Calculated properties

crystal  case  method  remark  result
initially bare amorphous InGaZnO4 surface at an adsorbed HF coverage of 7.7 nm⁻²  reaction HF(g) → HF(surface, split or whole), 1.16 nm² cell  rev-vdW-DF2//r²SCAN+rVV10  not checked against measurements; a rebuilt layer, which a real surface needn't reach; one patch of a glass that a learned potential made  coverage-averaged reaction energy, 0 → this coverage -1.41 eV; avg. reaction energy, initial coverage 6.0 nm⁻², final coverage as stated -1.19 eV
amorphous Al2O3 with 7.2 OH per 100 Å² of surface  reaction [C4H12NSi]* + Mo(MeCp)(CO)2(NO) → [C4H12NSi]Mo(MeCp)(CO)(NO)* + CO (Mo(MeCp)(CO)2(NO) = dicarbonyl(methylcyclopentadienyl)(nitrosyl)molybdenum) at a full inhibitor layer of bis(dimethylamino)dimethylsilane (bound by SiMe2(NMe2)2 + H* → SiC4H12N* + C2H7N; 1.8 per nm²), less one molecule per cell,, 1.11 nm² cell  optB88-vdW//r²SCAN+rVV10  not checked against measurements; an unconfirmed saddle; one patch of a glass that a learned potential made; the slab has a lower form  ΔE‡ relative to the separated reactants 0.86 eV; activation barrier from the adsorbed state 2.07 eV